r²SCAN+D3(BJ) run on monoclinic BiTe2 (#12), two-dimensional structure, thickness of 2 layers finished: orientationally averaged effective hole mass (harmonic average) = 0.192 mₑ